First-principles data

[r2SCAN] NdAg2Ge2 (space group I4/mmm): phonon cutoff frequency = 262 cm⁻¹, centroid of the phonon DOS = 123 cm⁻¹, Debye temperature from the mean phonon frequency = 235 K, largest phonon band gap = 70 cm⁻¹, ZPVE = 22.8 meV atom⁻¹, c_v at 298 K = 0.238 J/g·K
[r2SCAN] anatase-type TaON, at 300 K: lattice thermal conductivity = 13 W/(m K), κ_L (isotopically pure) = 13 W/(m K), lattice thermal conductivity at a grain size of 100 nm = 7.3 W/(m K), phononic thermal diffusivity = 5.5 mm²/s, isochoric heat capacity Cv = 2.33 MJ/(m³ K), heat-capacity-weighted anharmonic phonon linewidth as a percentage of frequency = 2.3
[r2SCAN] NH4La(SO4)2 (space group P21/m): axial strain ε_a (%) at a volume strain of 1% = 0.27, per cent change in b-axis length for a unit-cell volume change of 1 per cent = 0.33, Δc/c (%) per 1% ΔV/V = 0.47
[r2SCAN] CaV2O5 (space group Pmmn), Ca 2p level, reference: calcium, in space group 225: VBM-referenced binding energy (BE) = 346.31 eV, chemical shift of the core level = 0.11 eV, initial-state CLS = -2.39 eV, screening contribution to ΔE_B = 2.50 eV
[r2SCAN + SOC] Hf3GeO8 (space group P-43m), conduction-band electrons: maximum PF/τ at 300 K = 9.8 ×10¹⁰ W/(m K² s), maximum PF/τ at 600 K = 23 ×10¹⁰ W/(m K² s), maximum PF/τ at 900 K = 31 ×10¹⁰ W/(m K² s)
[r2SCAN+rVV10] AgAl5Te8 (space group P-42m), at 600 K: median group velocity v_g of the heat carriers in the most thermally resistive direction = 1.1 km s⁻¹, median τ_ph (heat carriers, lowest-κ direction) = 29 ps
[r2SCAN] Yb2O2S (space group P-3m1), at 300 K: 3rd-order/2nd-order force ratio in percent for thermal displacements with classical statistics = 16, Γ_4ph as a percentage of Γ_total for heat-carrying phonons = 6, tunnelling contribution as a percentage of thermal conductivity = 0.00
[r2SCAN] Ni2SeS (space group Cmm2): square root of the a-axis mean-square displacement of Ni at 298 K = 0.105 Å, b-axis RMS displacement of Ni at 298 K = 0.112 Å, u_rms of Ni along c at 298 K = 0.110 Å, square root of the a-axis mean-square displacement of Se at 298 K = 0.101 Å, b-axis RMS displacement of Se at 298 K = 0.112 Å, u_rms of Se along c at 298 K = 0.110 Å